Calculated properties

Hf2AuP (R-3m, rhombohedral) by DFT-r2SCAN => plasma energy ħω_p 3.33 eV, root-mean-square Fermi velocity 4.77 ×10⁵ m/s, bulk resistivity × electron mean free path 21.9 ×10⁻¹⁶ Ω m², plasma frequency along the direction where it is lowest 2.91 eV, max. plasma freq. 3.52 eV, ρ_0λ along the best axis 19.9 ×10⁻¹⁶ Ω m²
ScTiRh (P4/nmm, tetragonal) by DFT-r2SCAN => plasma energy ħω_p 3.03 eV, root-mean-square Fermi velocity 3.35 ×10⁵ m/s, bulk resistivity × electron mean free path 18.9 ×10⁻¹⁶ Ω m², plasma frequency along the direction where it is lowest 2.26 eV, max. plasma freq. 3.35 eV, ρ_0λ along the best axis 15.6 ×10⁻¹⁶ Ω m²